[r2SCAN+rVV10] Sn2 Te5 Th1 Tl2 in C2/m, #12: static relative permittivity = 93.6
[DFT (r2SCAN)] Li2HfSe3 in C2/m: static relative permittivity = 24.2
[r2SCAN+rVV10] O1 Pb1 in P4/nmm, #129: static relative permittivity = 15.8 [experiment: static permittivity = 25.9 (tetragonal, 298 K)]
[r2SCAN+rVV10] Cs1 F4 Lu1 in Cmcm, #63: static relative permittivity = 6.2